Simulation summary

Task: estimate the r2SCAN meta-GGA result for the (130) facet of orthorhombic magnesium zinc silicide (MgZnSi) (Cmmm, #65) (remark: perhaps lowered by a distortion).
Answer: γ$_{surf}$ 0.44 J m⁻²

Q: What does r2SCAN+rVV10 give for the (0001) facet of rhombohedral platinum tin sulfide (Pt$_4$SnS$_6$) (R-3m, #166)?
A: The γ$_{surf}$ is 0.33 J m⁻².

Q: What does DFT (PBEsol) give for the (013) facet of orthorhombic intermetallic BaAg$_8$ (Imm2, #44)?
A: The γ$_{surf}$ is 0.75 J m⁻².

Task: estimate the r2SCAN meta-GGA result for the (001) facet of triclinic Pb$_2$GeTa$_4$O$_{13}$ (P1, #1).
Answer: γ$_{surf}$ 0.88 J m⁻²

Q: What does r2SCAN+rVV10 give for the (10-11) facet of hexagonal ordered KHg$_{0.5}$Cd$_{0.5}$Sb (P-6m2, #187) (remark: perhaps lowered by a distortion)?
A: The γ$_{surf}$ is 0.45 J m⁻².

Q: What does r2SCAN meta-GGA give for the (021) facet of orthorhombic intermetallic Gd$_2$Mn$_2$Ni$_5$Cu$_3$ (Cmcm, #63)?
A: The γ$_{surf}$ is 1.72 J m⁻².

Task: estimate the r2SCAN meta-GGA result for the (010) facet of monoclinic ordered Sn$_{0.125}$Ge$_{0.875}$B$_3$ (Cm, #8).
Answer: γ$_{surf}$ 2.13 J m⁻²

Q: What does r2SCAN meta-GGA give for the (111) facet of cubic AlSi$_7$C$_8$ (F-43m, #216)?
A: The γ$_{surf}$ is 3.15 J m⁻².

Q: What does r2SCAN+rVV10 give for the (110) facet of orthorhombic CsRbCdSnTe$_4$ (I222, #23)?
A: The γ$_{surf}$ is 0.27 J m⁻².

Task: estimate the r2SCAN+rVV10 result for the (001) facet of monoclinic BaV$_2$O$_6$ (barium metavanadate) (C2/m, #12) (remark: perhaps lowered by a distortion).
Answer: γ$_{surf}$ 1.67 J m⁻²

Q: What does r2SCAN meta-GGA give for the (110) surface of PdIn (Pm-3m)?
A: The γ$_{surf}$ is 0.88 J m⁻².

Q: What does r2SCAN meta-GGA give for the (301) facet of orthorhombic intermetallic ThReCo (Imma, #74)?
A: The γ$_{surf}$ is 1.83 J m⁻².

Q: What does r2SCAN meta-GGA give for the (0001) facet of rhombohedral scandium gallium rhodium oxide (ScGaRh$_2$O$_6$) (R3, #146)?
A: The γ$_{surf}$ is 1.13 J m⁻².

Q: What does r2SCAN+rVV10 give for the (10-13) facet of trigonal Ge$_3$Te$_2$Se (P-3m1, #164) (remark: perhaps lowered by a distortion)?
A: The γ$_{surf}$ is 0.35 J m⁻².

Q: What does r2SCAN meta-GGA give for the (100) facet of L12-ordered Fe$_3$Pt?
A: The γ$_{surf}$ is 2.33 J m⁻².

Task: estimate the r2SCAN meta-GGA result for the (110) surface of GeSiB2As4O13 (P21) (remark: perhaps lowered by a distortion).
Answer: γ$_{surf}$ 0.45 J m⁻²

Q: What does r2SCAN+rVV10 give for the (130) facet of orthorhombic Ca$_4$YAsS$_4$ (Immm, #71)?
A: The γ$_{surf}$ is 0.82 J m⁻².

Task: estimate the r2SCAN meta-GGA result for the (11-1) surface of Cd2Ge2AsP3 (C2).
Answer: γ$_{surf}$ 0.68 J m⁻²

Task: estimate the r2SCAN meta-GGA result for the (321) facet of cubic Y$_3$Sb$_5$O$_{12}$ (I-43m, #217) (remark: may be polar).
Answer: γ$_{surf}$ 0.92 J m⁻²

Task: estimate the r2SCAN+rVV10 result for the (11-20) facet of rhombohedral indium aluminum bismuth antimonide (In$_2$Al$_3$BiSb$_4$) (R3m, #160).
Answer: γ$_{surf}$ 0.59 J m⁻²

Task: estimate the r2SCAN meta-GGA result for the (10-14) facet of rhombohedral sodium indium sulfide (NaInS$_2$) (R-3m, #166).
Answer: γ$_{surf}$ 0.34 J m⁻²

Task: estimate the r2SCAN+rVV10 result for the (112) surface of BaGa4 (I4/mmm).
Answer: γ$_{surf}$ 0.87 J m⁻²

Q: What does r2SCAN meta-GGA give for the (110) facet of cubic lanthanum palladium selenide (LaPd$_3$Se$_4$) (Pm-3n, #223)?
A: The γ$_{surf}$ is 0.68 J m⁻².

Task: estimate the r2SCAN meta-GGA result for the (21-31) facet of rhombohedral lutetium yttrium carbide (Lu$_3$YC$_3$) (R3c, #161) (remark: may be polar).
Answer: γ$_{surf}$ 1.65 J m⁻²